Computed values

formula, symmetry, system, method, remark, result
Sb on Ta's site in amorphous Ta50C25N25, -, mean over sites, RPBE on r2SCAN geometries, not checked against measurements; a learned potential made the glass; only 1 site gave a value; sites were chosen for an easy hop of the host's atom, barrier to hop into a neighbouring Ta vacancy 0.61 eV
"ZrO2:Mg (Pca2₁, 6.25% cation-site substitution, 3.12% of O sites vacant for charge balance)", -, "(001) layer under equibiaxial strain of +2%, one Zr30Mg2O62 special quasi-random cell, domain-wall-free polarization reversal through the tetragonal phase", r²SCAN, the same calculation in r2SCAN+rVV10 missed its lab check; the tetragonal structure is distorted; real films switch at far lower fields, intrinsic coercive field from the path's steepest slope (forward) 7.7 MV/cm; intrinsic coercive field from the path's steepest slope (backward) 6.3 MV/cm
cristobalite-like GeSe2, I-42d, "tellurium on the selenium site, chemical potentials referenced to the elemental phases", r2SCAN+rVV10 with HSE06 band edges, not checked against measurements, formation energy with Fermi level in mid gap 0.53 eV; most stable charge with Fermi level in mid gap 0.00 e
bare Cu2O(111), -, "Cl atom (in Cl3Si; bonded to Si; one of 2 alike) of reacted SiCl4 (split into Cl3Si (on Cu and O) and Cl (on Cu)), coverage 0.81 per nm²", r2SCAN ΔSCF on r2SCAN+rVV10 geometries, "not checked against measurements; another termination may be more stable; the surface is metastable, as it has a lower form; includes a rearrangement of the slab; other products may be lower", initial-state part of the Cl 2p3/2 shift (relative to Cl bonded to Si in gaseous SiCl4) 0.41 eV
C_O with added H near the a-Al2O3/a-InGaZnO4 interface, -, "depth in a-InGaZnO4 = 6.9 Å, relative to interface 1", r²SCAN, one site in one model; includes a wider rearrangement of the stack; an unsure charge correction; its depth differs with its charge; not checked against measurements, binding energy (positive if bound) relative to a free H atom (charge +4 before and after) 1.07 eV
clean (110) surface of InP, -, "surface P atom (bonded to H and 3 In; 0.4 Å below the adsorbate-free surface's top heavy atom) beside the adsorbed product of the step H2O → OH* + H* (H2O dissociates at a bond to H), coverage 0.68 × 10¹⁴ cm⁻²", r2SCAN ΔSCF on r2SCAN+rVV10 geometries, "its lab check passed, but had no case like this; the product may have lower forms", "core-level P 2p3/2 binding energy (from the vacuum level of the adsorbate-free surface, calibrated to one measured line) 134.04 eV; core-level P 2p3/2 binding-energy shift (relative to the substrate's own line) 0.72 eV; initial-state part of the P 2p3/2 shift (relative to the substrate's own line) 0.25 eV; final-state (screening) part of the P 2p3/2 shift (relative to the substrate's own line) 0.47 eV"
(111) face of bare aluminum, -, "ordered monolayer of the phosphonic acid C10H6F17O3P (R-PO(OH)2 → RPO3* + H2, R = 1H,1H,2H,2H-perfluorodecyl), grafting density 2.42 molecules/nm², 1 per simulation cell", optB88-vdW on rev-vdW-DF2 geometries, not checked against measurements; a thicker slab binds a little more weakly, "reaction energy per molecule (from the uncoated surface and the gas, negative if favourable) -4.47 eV"
amorphous In-Ga-Zn-O (In:Ga:Zn = 2:3:1), -, "Ga atom (bonded to 5 O; 3.53 Å from the defect) at an O vacancy holding one H (charge -1; as H on metal; the missing O was bonded to 1 In, 2 Ga and 1 Zn; nearest metals In at 1.6 Å, Ga at 2.0 Å, Ga at 2.1 Å, Zn at 2.7 Å and Ga at 3.5 Å)", LAK on r2SCAN geometries, "such values missed their lab check; a learned potential made the glass; it may ionize in a larger cell; metals trap two of the electrons, and in HSE06 such forms are almost never as stable as charge +1", quadrupole coupling C_Q of ⁷¹Ga 8.6 MHz
orthorhombic (Pca2_1) Hf0.5Zr0.5O2(001) ferroelectric capacitor with Mo(110) electrodes at zero bias, -, "8 cation planes thick, ordered alloy, bcc Mo strained to fit the film, abrupt single-domain model, polarization counted from cubic fluorite, with Mg in place of all the outermost cations and 1 O removed for each outermost cation at its top interface, polarized toward the top interface", PBEsol on r2SCAN+rVV10 geometries, not checked against measurements; the film became distorted at an interface, shift of the top interface's electron barrier from the stoichiometric interface's 0.83 eV
amorphous In-Ga-Zn oxide (In:Ga:Zn = 10:1:1), -, "In atom (bonded to 5 O; 2.84 Å from the defect) at interstitial H (charge +1; as a hydroxyl; nearest metals In at 2.5 Å, In at 2.6 Å, In at 2.6 Å, In at 2.8 Å and In at 3.1 Å)", HSE06 on r2SCAN geometries, "such values missed their lab check, which had only other elements; a learned potential made the glass; includes a lasting rearrangement of the glass", quadrupole coupling C_Q of ¹¹⁵In 113 MHz
(100)-oriented silicon with 13.5 × 10¹⁴ fluorine atoms/cm² added to its bare p(2×2) asymmetric-dimer surface, -, "one impact of a neutral 25 eV Ne atom, θ = 0°, aim point 0.1 Å from the topmost Si atom, impact parameters 1.30 Å to F at 0.8 Å above the top and 1.50 Å to F at 0.6 Å above the top, T = 0 K, depth positive below the host's topmost atom and negative above", r2SCAN molecular dynamics, "one trajectory, not a mean", distance from the projectile to its nearest atom (at 0.8 fs) 2.83 Å; distance from the projectile to its nearest atom (at 5 fs) 2.27 Å; distance from the projectile to its nearest atom (at 9.3 fs) 1.79 Å; distance from the projectile to its nearest atom (at 14.1 fs) 1.38 Å; distance from the projectile to its nearest atom (at 17.6 fs) 1.20 Å; distance from the projectile to its nearest atom (at 24.9 fs) 1.87 Å
amorphous Ga2O3, -, "O atom (neighbours Ga at 1.82 Å (which has 5 O), Ga at 1.90 Å (5 O), Ga at 1.95 Å (5 O)), sample 3, generated by quenching, no defect introduced, smeared by 1 eV, energy axis anchored to the peak position measured for ZnO", r2SCAN with half a core hole, not checked against measurements; a learned potential made the glass, peak cross-section of the O K-edge absorption (1st of 3 peaks) 1.09 Mb; peak cross-section of the O K-edge absorption (2nd of 3 peaks) 0.97 Mb; peak cross-section of the O K-edge absorption (3rd of 3 peaks) 0.65 Mb
Y-doped monoclinic HfO2 (P21/c) with Y on 12.5% of cation sites and charge-compensating vacancies on 3.12% of O sites, -, "coherent with the (001) plane of the polar phase at 0% biaxial strain, in its own most stable orientation, one SQS supercell (Hf28Y4O62)", PBEsol, not checked against measurements, energy relative to the polar Pca21 film -25.7 meV per formula unit
"surface reaction SiH4* + F* ⟶ SiH3* + HF* over a ZrSi2(021) slab with Si termination, in the c < a < b axis setting", -, -, r2SCAN+rVV10//rev-vdW-DF2, "the same calculation in rev-vdW-DF2 missed its lab check; only an estimate, as no saddle converged", activation barrier from the separately adsorbed reactants 1.04 eV
polar orthorhombic (Pca21) HfO2 with Si on 6.25% of the cation sites and Ti on 6.25% of the cation sites, -, "cell and ions relaxed to zero stress, single Hf28Si2Ti2O64 SQS cell", r2SCAN+rVV10, not checked against measurements; the polar phase is strongly distorted, mean optical permittivity 4.71
amorphous In-Ga-Zn-O (In:Ga:Zn = 1:1:2), -, "In atom (bonded to 6 O; 2.94 Å from the defect) at interstitial H (charge -1; as a hydroxyl; nearest metals Zn at 2.4 Å, Zn at 2.4 Å, Zn at 2.5 Å, Zn at 2.8 Å and In at 2.9 Å)", LAK on r2SCAN geometries, "such values missed their lab check, which had only other elements; a learned potential made the glass; it may ionize in a larger cell; metals trap two of the electrons, and in HSE06 such forms are almost never as stable as charge +1; includes a lasting rearrangement of the glass", quadrupole coupling C_Q of ¹¹⁵In -251 MHz
gaseous Bi(SH), -, name: (sulfanyl)bismuth, G0W0@ωB97X-D3(BJ)//ωB97X-D3(BJ), not checked against measurements, "binding energy of occupied level 7 (counted from the highest, with levels of like energy grouped) 13.8 eV; binding energy of occupied level 8 (counted from the highest, with levels of like energy grouped) 17.0 eV; binding energy of occupied level 9 (counted from the highest, with levels of like energy grouped) 18.7 eV; binding energy of occupied level 10 (counted from the highest, with levels of like energy grouped) 22.3 eV"
luzonite-type Ga3AlAs4, -, "tin on the aluminum site, ordered alloy", DD-RSH-CAM, this method missed its lab check, highest stable charge 1 e; lowest stable charge 0.00 e
hydrogenated a-Si containing 10 atomic percent hydrogen (represented by H12Si108), -, "reaction Si-Si + H2S → Si-SH + H-Si of one molecule with one Si-Si bond, one bond picked for low E_TS, r = 2.39 Å, attacked Si coordination: 4 Si, leaving Si coordination: 4 Si at 94°/120°/124° to the bond", transition-state theory on r2SCAN+rVV10, not checked against measurements; a learned potential made the glass; other bonds change too; may be several orders of magnitude too high; no tunnelling or back reaction, "log10 of the rate constant in s⁻¹ (once the molecule is beside the bond, 25 °C) 1.0"
Ru, Fm-3m, "pulled along [111] under a steady isostatic pressure of 8 GPa, otherwise free to deform, stress and strain zeroed after pressurization", r²SCAN, past the first instability in r2SCAN, "transverse strain (along [1-10], at 20% tensile strain) -2.8 %; transverse strain (along [1-10], at 22.5% tensile strain) -3.1 %; transverse strain (along [1-10], at 25% tensile strain) -3.4 %"
HCOOH on C6H6-precovered Mo(321) (1.2 C6H6/nm²), -, surface cell area 1.67 nm², rev-vdW-DF2, this method missed its lab check on clean surfaces; the clean surface's cell may differ in width, change in adsorption energy from the clean surface (positive if weaker) -0.06 eV
"wurtzite Al0.75Sc0.25N doped with Si (6.25% of cation sites), charge-compensated by cation vacancies (2.08% of cation sites)", -, "(0001)-oriented film at 0% epitaxial strain, biaxial, one Al32Sc12Si3N48 special quasirandom structure, uniform switching through the hexagonal layered (h-BN-type) phase", HSE06 on r2SCAN+rVV10 geometries, not checked against measurements, switching barrier 284.9 meV per formula unit
(10-10) face of beta-Si3N4 bearing 4.5 NH2 and 4.5 NH species per square nanometre, -, "Si atom (bonded to 4 Cl, and to 2 N of the surface) of intact adsorbed SiCl4, coverage 0.76 × 10¹⁴ cm⁻²", r2SCAN+rVV10, -, shortest bond length Si-Cl 2.14 Å; longest bond length Si-Cl 2.27 Å; shortest bond length Si-N (to the surface) 1.93 Å; longest bond length Si-N (to the surface) 1.95 Å; height above the adsorbate-free surface's top heavy atom 1.3 Å
NiAl, Pm-3m, "bismuth diffusing by the vacancy mechanism, Bi_Ni + V_Ni start, lowest-energy pair with Bi on the Al site, rich limits from the elemental phases or spontaneous vacancy formation, competing phases ignored", RPBE on r2SCAN geometries, the same calculation in r2SCAN missed its lab check; may not be converged with the cell's size; an upper bound; diffusion in real samples may be far faster, activation energy of diffusion with equilibrium vacancies (Ni-rich) 2.64 eV; activation energy of diffusion with equilibrium vacancies (Al-rich) 1.60 eV
unsupported 8-cation-layer (101) slab cleaved from ferroelectric o-HfO2 (Pca21), -, "c as the polar axis, 1 O removed from each side per 36 Å² cell, 2 Cl added for every O removed", r2SCAN+rVV10, not checked against measurements; it may have no barrier to the lower form; only metastable, vacuum level at the polarization's positive face minus that at its negative face -2.06 eV
amorphous Ga-Zn oxide (Ga:Zn = 1:5), -, "O atom (of a hydroxyl; neighbours Zn at 1.97 Å (which has 4 O), Zn at 1.98 Å (4 O), Zn at 2.46 Å (5 O); H at 0.971 Å; 0.97 Å from the defect) at interstitial H (charge +1; as a hydroxyl; nearest metals Zn at 2.3 Å, Zn at 2.3 Å, Zn at 2.5 Å, Zn at 2.6 Å and Zn at 2.6 Å), 1 eV broadening, energy scale calibrated to ZnO's measured peak", LAK with a full core hole on r2SCAN geometries, such values missed their lab check; a learned potential made the glass, onset of the O K-edge absorption (where the cross-section reaches 0.25 Mb) 533.44 eV; centroid of the O K-edge absorption (over 528 to 548 eV) 539.38 eV; peak energy of the O K-edge absorption (1st of 2 peaks) 538.0 eV; peak energy of the O K-edge absorption (2nd of 2 peaks) 544.1 eV
C, Fd-3m, "Ge on C's site next to a vacancy of C, charge -1, spin 1/2, about C2h symmetry, nucleus: C with 4 C at 1.54 to 1.56 Å, 2.46 Å from the atom with the most spin, mean of 4 alike", HSE06, -, principal ¹³C hyperfine value (smallest in size) 6.89 MHz; principal ¹³C hyperfine value (middle in size) 6.99 MHz; principal ¹³C hyperfine value (largest in size) 12.0 MHz; core-polarization part of the isotropic ¹³C hyperfine coupling -1.65 MHz
GaSb, -, "oxygen on the antimony site, charge state -1, off-center O, free-carrier scattering neglected, defect concentration 1×10²⁰ cm⁻³", r2SCAN + T-matrix and Boltzmann transport, this method missed its lab check on dopants that give free carriers, lattice thermal conductivity at 300 K (with only the defect's mass change) 26.9 W/(m K)
"hydroxylated bixbyite In2O3(111), with 3.4 bridging OH per nm²", -, "surface O atom (bonded to 2 H and In; donating 2 H bonds to O; 0.9 Å above the adsorbate-free surface's top heavy atom) beside reacted HCOOH (split into CHO2 (on In) and H (on O)), coverage 0.56 per nm²", HSE06 ΔSCF on r2SCAN+rVV10 geometries, other products may be lower, "core-level O 1s binding energy (from the vacuum level of the adsorbate-free surface, calibrated to one measured line) 537.76 eV; core-level O 1s binding-energy shift (relative to the substrate's own line) 3.93 eV"
reaction Co(acac)2* → Co(CH3C(O)CHC(CH2)O)(acac)* + H* on Co/Si-terminated CoSi(100) precovered with 14.1 Si per nm², -, "1.56 nm² cell, acac: acetylacetonate", rev-vdW-DF2, the surface itself rearranges, C-H distance in the transition state (breaking bond) 1.74 Å; magnitude of the transition state's imaginary frequency (rigid slab) 543 cm-1; net Bader charge on the adsorbate in the transition state -2.43 e; zero-point correction to the forward barrier -0.16 eV
gaseous SnCl4(PH3)⁻, -, "doublet, in loosely held pieces, anion of: tetrachloro(phosphine)tin", ωB97X-D3(BJ), -, shortest Sn-Cl distance 2.385 Å; Sn-P distance 3.852 Å
reaction ZrCp2Cl* → ZrCpCl* + (Cp)* on Al-terminated D023-ZrAl3(110), -, -, optB88-vdW//rev-vdW-DF2, "the same calculation in rev-vdW-DF2 missed its lab check; the barrier may be far too high, as the path may not begin at the reactant's lowest pose", activation barrier from the adsorbed reactant 0.85 eV